Calculated properties

1. orthorhombic FeB<sub>2</sub> (Pnma), at a pressure of 20 GPa: PBE0 calculated minimum vertical band gap 2.101 eV
2. rhombohedral Ti<sub>2</sub>AlC (R-3m): r2SCAN+rVV10 atomic volume 14 Å³/atom
3. cubic ScZrAl<sub>4</sub> (F-43m), in the unit cell of ScZrGa<sub>4</sub>: DFT-LDA near-Fermi-level density of states (DOS, window half-width ≈ 0.2 eV) 0.381 states/eV per atom
4. tetragonal LiLaS<sub>2</sub> (I4<sub>1</sub>/amd): DFT (PBEsol) incompressibility 47 GPa
5. trigonal SrBePH (P3m1): HSE06 hybrid DFT electron effective mass 0.56 m₀
6. tetragonal Sc<sub>2</sub>CoAg (P4/mmm), at a pressure of 6 GPa: DFT-LDA near-Fermi-level density of states (DOS, window half-width ≈ 0.2 eV) 0.775 states/eV per atom, avg. Fermi velocity v<sub>F</sub> 3.794 10⁵ m/s, spin polarisation in the vicinity of the Fermi level -0.23 %, max. atomic spin moment m<sub>s</sub> 0.278 μ_B
7. CuGeP2 (I-42d): r2SCAN meta-GGA lowest Γ-point phonon frequency excluding acoustic modes (imaginary reported as negative) 107.1 cm^-1
8. trigonal AgAuTe<sub>2</sub> (P3m1): r2SCAN meta-GGA phonon contribution to the basal-plane electrical resistivity at 300 K 54.30 μΩ-cm, phonon-limited electrical resistivity ρ<sub>c</sub> at 300 K 69.31 μΩ-cm, electron-phonon coupling parameter 1.004, mean free path of electrons at 300 K 2.619 nm
9. tetragonal Sc<sub>2</sub>TaNbGe<sub>2</sub> (P-4m2): revTPSS atomic volume 19 Å³/atom
10. monoclinic NaLiZnGeSe<sub>4</sub> (Pc): DFT-LDA (remark: doubtful: it includes the strain energy of another functional's geometry) formation energy from the elements -0.7 eV/atom
11. hexagonal Cr<sub>3</sub>N (P-6m2): HISS calculated energy gap 0.0 eV
12. tetragonal La<sub>3</sub>GaO (P4/mmm): DFT (PBEsol) resistivity–mean free path product in the basal plane 10.32 10⁻¹⁶ Ω m², out-of-plane (c-axis) ρλ product 19.28 10⁻¹⁶ Ω m², Voigt-Reuss-Hill Poisson ratio ν<sub>VRH</sub> 0.336, v<sub>L</sub> (polycrystal) 3.478 km s⁻¹, polycrystalline shear wave velocity 1.729 km s⁻¹, Debye temperature from elastic wave velocities 202.6 K
13. monoclinic La<sub>6</sub>Sb<sub>2</sub>Se<sub>3</sub>S (C2): r2SCAN-L near-Fermi-level density of states (DOS, window half-width ≈ 0.4 eV) 0.551 states/eV per atom
14. rhombohedral Al<sub>5</sub>PAsSb<sub>3</sub> (R3m): SevenNet-0 (machine-learned potential) atomic volume 27 Å³/atom
15. tetragonal Cs<sub>5</sub>AgBr<sub>4</sub> (I4/mmm): PET-MAD-S 1.6 (machine-learned potential) Hill-averaged shear modulus G<sub>H</sub> 5.19 GPa, VRH Young's modulus 13.28 GPa, elastic stiffness constant C<sub>11</sub> 16.61 GPa, elastic stiffness constant C<sub>12</sub> 11.09 GPa, elastic stiffness constant C<sub>13</sub> 2.50 GPa, elastic stiffness constant C<sub>33</sub> 25.03 GPa
16. orthorhombic KCa<sub>2</sub>TaO<sub>5</sub> (Immm): DFT (PBEsol) atomic volume 14 Å³/atom
17. tetragonal SrHfCoAs<sub>2</sub> (I-4m2): r2SCAN meta-GGA atomic volume 22 Å³/atom
18. monoclinic MgAgGaTe<sub>3</sub> (Cm): r2SCAN meta-GGA electron effective mass 0.13 m₀
19. monoclinic PbZnSe<sub>2</sub> (Cm), in the unit cell of CdZnSe<sub>2</sub>: r2SCAN meta-GGA lowest Γ-point phonon frequency excluding acoustic modes (imaginary reported as negative) 39.83 cm^-1
20. ZrPdAuZn (F-43m): HSE06 hybrid DFT calculated energy gap 0.0 eV
21. trigonal CdZn<sub>3</sub>S<sub>3</sub>Te (P3m1): BEEF-vdW atomic volume 24 Å³/atom
22. Ca2VNi2 (C2/m): PET-OMat-S (machine-learned potential) formation energy from the elements 0.0 eV/atom
23. tetragonal Mg<sub>3</sub>Zn<sub>2</sub>Te<sub>5</sub> (I-4m2), +0.75% [001] uniaxial strain: HSE12s calculated energy gap 2.7 eV
24. trigonal PtAu<sub>2</sub>Cu<sub>9</sub> (P-3m1): EAM (force field) (remark: without LO-TO splitting) highest phonon wavenumber at q = 0 (without LO–TO splitting) 243 cm^-1